Calculated properties

CCSD(T)//ωB97X-D3(BJ) predicts that the gas-phase reaction PtClI(CO)2 + HI → PtI2(CO)2 + HCl (remark: the same calculation in ωB97M-V missed its lab check on transition metals' reaction enthalpies) has a reaction enthalpy ΔH_r (298 K) of -53.3 kJ mol⁻¹. r2SCAN-D4//ωB97X-D3(BJ) predicts that the gas-phase reaction between NbI5 and SiCl3 yielding NbI4 and SiCl3I by abstraction (remark: the same calculation in ωB97M-V missed its lab check on transition metals' reaction enthalpies) has a reaction enthalpy ΔH_r (298 K) of -152.4 kJ mol⁻¹. ωB97M-V//ωB97X-D3(BJ) gives the gas-phase reaction ScBr2Cl + HCl → ScBrCl2 + HBr (remark: this method missed its lab check on transition metals' reaction enthalpies) a reaction enthalpy ΔH_r (298 K) of -0.1 kJ mol⁻¹, a reaction free energy ΔG at 100 °C and 1 bar of -1.1 kJ mol⁻¹, a reaction free energy ΔG at 200 °C and 1 bar of -1.5 kJ mol⁻¹, a reaction free energy ΔG at 300 °C and 1 bar of -1.9 kJ mol⁻¹ and a reaction free energy ΔG at 400 °C and 1 bar of -2.3 kJ mol⁻¹. CCSD(T)//ωB97X-D3(BJ) predicts that the gas-phase reaction TaH2(CH3)Cl2 + H2 → TaH3Cl2 + CH4 (remark: the same calculation in ωB97M-V missed its lab check on transition metals' reaction enthalpies) has a reaction enthalpy ΔH_r (298 K) of -21.3 kJ mol⁻¹. r2SCAN-D4//ωB97X-D3(BJ) gives the gas-phase reaction InH2F + H2 → InH3 + HF a reaction enthalpy ΔH_r (298 K) of 76.6 kJ mol⁻¹. PBE0-D3(BJ)//ωB97X-D3(BJ) gives the gas-phase reaction Ru(dmbd)(CO)2 + Si(OH)(NH2)3 → RuH(OSi(NH2)3)(dmbd)(CO)2 (second reactant: a molecular model of a silanol on nitride; surface modeled: silicon nitride; dmbd: 2,3-dimethylbutadiene) (remark: not checked against measurements; the new group bends back onto the metal, which a surface may not allow) a reaction enthalpy ΔH_r (298 K) of -52.6 kJ mol⁻¹. ωB97M-V//ωB97X-D3(BJ) gives the gas-phase reaction between RuOF4 and GeH3 yielding RuOF3 and GeH3F by abstraction (remark: this method missed its lab check on transition metals' reaction enthalpies) a reaction enthalpy ΔH_r (298 K) of -258.9 kJ mol⁻¹, a reaction free energy ΔG at 100 °C and 1 bar of -271.9 kJ mol⁻¹, a reaction free energy ΔG at 200 °C and 1 bar of -275.2 kJ mol⁻¹, a reaction free energy ΔG at 300 °C and 1 bar of -278.3 kJ mol⁻¹ and a reaction free energy ΔG at 400 °C and 1 bar of -281.4 kJ mol⁻¹. CCSD(T)//ωB97X-D3(BJ) gives the gas-phase ligand exchange Ga(CH3)3 + BBr3 → Ga(CH3)2Br + BBr2CH3 (remark: not checked against measurements) a reaction enthalpy ΔH_r (298 K) of -107.3 kJ mol⁻¹. ωB97M-V//ωB97X-D3(BJ) gives the gas-phase abstraction reaction Rh(C5H4C2H5)(CO)2 + NH2 → Rh(cyclo[C(CHCH3)CHCHCHCH])(CO)2 + NH3 (remark: this method missed its lab check on transition metals' reaction enthalpies) a reaction enthalpy ΔH_r (298 K) of -77.6 kJ mol⁻¹, a reaction free energy ΔG at 100 °C and 1 bar of -80.4 kJ mol⁻¹, a reaction free energy ΔG at 200 °C and 1 bar of -81.1 kJ mol⁻¹, a reaction free energy ΔG at 300 °C and 1 bar of -81.7 kJ mol⁻¹ and a reaction free energy ΔG at 400 °C and 1 bar of -82.4 kJ mol⁻¹. PW6B95-D3(BJ)//ωB97X-D3(BJ) predicts that the gas-phase oxidative addition MoHCp(CO)2 + H2 → MoH3Cp(CO)2 (remark: the same calculation in ωB97M-V missed its lab check on transition metals' reaction enthalpies) has a reaction enthalpy ΔH_r (298 K) of -99.3 kJ mol⁻¹. CCSD(T)//ωB97X-D3(BJ) gives the gas-phase reaction InHF2 + H2 → InH2F + HF a reaction enthalpy ΔH_r (298 K) of 43.8 kJ mol⁻¹. CCSD(T)//ωB97X-D3(BJ) gives the gas-phase protolysis AlH(CH3)2 + HN(CH3)2 → Al(N(CH3)2)(CH3)2 + H2 a reaction enthalpy ΔH_r (298 K) of -90.1 kJ mol⁻¹. r2SCAN-D4//ωB97X-D3(BJ) gives the vapor-phase ligand metathesis of TaI5 with SiCl4 giving TaClI4 and SiCl3I (remark: not checked against measurements) a reaction enthalpy ΔH_r (298 K) of 1.0 kJ mol⁻¹. r2SCAN-D4//ωB97X-D3(BJ) gives the gas-phase reaction SiHCl2I + HI → SiHClI2 + HCl a reaction enthalpy ΔH_r (298 K) of 17.7 kJ mol⁻¹. ωB97M-V//ωB97X-D3(BJ) gives the gas-phase protolysis TaBr3I2 + HI → TaBr2I3 + HBr (remark: this method missed its lab check on transition metals' reaction enthalpies) a reaction enthalpy ΔH_r (298 K) of 13.1 kJ mol⁻¹, a reaction free energy ΔG at 100 °C and 1 bar of 17.2 kJ mol⁻¹, a reaction free energy ΔG at 200 °C and 1 bar of 18.4 kJ mol⁻¹, a reaction free energy ΔG at 300 °C and 1 bar of 19.7 kJ mol⁻¹ and a reaction free energy ΔG at 400 °C and 1 bar of 21.0 kJ mol⁻¹. r2SCAN-D4//ωB97X-D3(BJ) gives the bimolecular oxidative-addition reaction between Ru(CH2CHCH2)2(g) and HCl(g) producing RuH(CH2CHCH2)2Cl(g) (remark: the same calculation in ωB97M-V missed its lab check on transition metals' reaction enthalpies; a species has a lower, rearranged form) a reaction enthalpy ΔH_r (298 K) of -149.9 kJ mol⁻¹. r2SCAN-D4//ωB97X-D3(BJ) gives the gas-phase reaction TiI4 + PH3 → Ti(PH2)I3 + HI (remark: the same calculation in ωB97M-V missed its lab check on transition metals' reaction enthalpies) a reaction enthalpy ΔH_r (298 K) of 114.6 kJ mol⁻¹. r2SCAN-D4//ωB97X-D3(BJ) predicts that the gas-phase silylation reaction YCl3 + Si2Cl6 → Y(SiCl3)Cl2 + SiCl4 (remark: not checked against measurements; a species has a lower isomer; an atom bridges the metal and another atom in the product) has a reaction enthalpy ΔH_r (298 K) of 62.2 kJ mol⁻¹. PBE0-D3(BJ)//ωB97X-D3(BJ) predicts that the gas-phase reaction WBr3Cl2 + HCl → WBr2Cl3 + HBr (remark: the same calculation in ωB97M-V missed its lab check on transition metals' reaction enthalpies; strong spin-orbit coupling is left out) has a reaction enthalpy ΔH_r (298 K) of 3.8 kJ mol⁻¹. CCSD(T)//ωB97X-D3(BJ) predicts that vapor-phase SiHCl insertion into a bond of HfF4 producing Hf(SiHClF)F3 (remark: the same calculation in ωB97M-V missed its lab check on transition metals' reaction enthalpies; an atom bridges the metal and another atom in the product) has a reaction enthalpy ΔH_r (298 K) of -96.3 kJ mol⁻¹. ωB97M-V//ωB97X-D3(BJ) gives the gas-phase silylation Mo(CH2CHCH2)Cp(CO)2 + SiHCl3 → Mo(SiCl3)Cp(CO)2 + CH3CHCH2 (remark: not checked against measurements; an atom bridges the metal and another atom in the product) a reaction enthalpy ΔH_r (298 K) of 24.6 kJ mol⁻¹, a reaction free energy ΔG at 100 °C and 1 bar of 16.6 kJ mol⁻¹, a reaction free energy ΔG at 200 °C and 1 bar of 15.1 kJ mol⁻¹, a reaction free energy ΔG at 300 °C and 1 bar of 13.8 kJ mol⁻¹ and a reaction free energy ΔG at 400 °C and 1 bar of 12.6 kJ mol⁻¹. CCSD(T)//ωB97X-D3(BJ) gives the gas-phase abstraction Sn(CH3)4 + Br → Sn(CH2)(CH3)3 + HBr a reaction enthalpy ΔH_r (298 K) of 62.2 kJ mol⁻¹. r2SCAN-D4//ωB97X-D3(BJ) predicts that the vapor-phase ligand metathesis of Ti(CH3)Cl3 with AlH(CH3)2 giving TiH(CH3)Cl2 and Al(CH3)2Cl (remark: not checked against measurements) has a reaction enthalpy ΔH_r (298 K) of 26.4 kJ mol⁻¹. PW6B95-D3(BJ)//ωB97X-D3(BJ) predicts that the gas-phase ligand exchange ZnCl2 + CH3CH(CH3)OH → Zn(CH3CH(CH3)O)Cl + HCl has a reaction enthalpy ΔH_r (298 K) of 86.2 kJ mol⁻¹.